Simulation summary

Formula, System, Method, Remark, Result
α-cristobalite SiO2(101) slab with 4.9 single Si–OH groups per square nanometer of surface, "reaction O-Ta(NMe2)4* + NH2 → O-Ta(NMe2)3(NMeCH2)* + NH3 (hydrogen abstraction by a radical; following O-H* + Ta(NMe2)5 → O-Ta(NMe2)4* + HNMe2; the grafted Ta is bonded to one O of the surface), 1.63 nm² cell", r2SCAN+rVV10, not checked against measurements; no other adsorption site was searched, reactant E_ad (negative for exothermic adsorption) -0.14 eV
Si(100)-2×1 with the dangling bond of every dimer atom saturated by one Cl, "etch step Cl2(g) → Cl (held as an anion, near the surface but with no covalent bond to it) + Cl (on the site's own Si and its neighbour Ge), with the surface's Si-Ge parted (the first reaction of Cl2 near the Si-Ge back bond of (*Ge)2(*GeCl)SiCl; Ge in place of three of the site's Si neighbours), 1.18 nm² cell", RPBE//r2SCAN+rVV10, not checked against measurements, initial-state adsorption energy E_ad (negative for binding) 0.11 eV; relative energy of the product (separated reactants = 0) 0.88 eV
clean Ge(001) 2×1, "reaction Sb(CH3)3(g) → Sb(CH3)2* + CH3* (dissociative adsorption; the two halves go to facing atoms of two dimer rows) at whichever two nearby dimer atoms give the lowest path (bare Ge and bare Ge), 2.56 nm² cell", rev-vdW-DF2//r2SCAN+rVV10, not checked against measurements, "pre-reaction adsorption energy, negative when bound -1.20 eV; product energy referenced to the separated reactants -1.44 eV; E_rxn at the most stable site found (product vs. separated reactants) -1.91 eV"